## Sn3Ti5O in P63/mcm, hexagonal
r2SCAN results
volume per atom: 16.6 Å³/atom

## Bi7Ga8Sb in F-43m, cubic
r²SCAN+rVV10 results
shear modulus: 25.6 GPa
elastic modulus: 65 GPa

## Lu2Fe2Cl in P63/mmc
r2SCAN results
bulk elastic modulus: 68 GPa

## Na2SiO3 in Cmc21, orthorhombic
r2SCAN results
E_f: -2.56 eV atom⁻¹
experimental value: formation enthalpy = -1561.5 kJ/mol (orthorhombic, 298 K)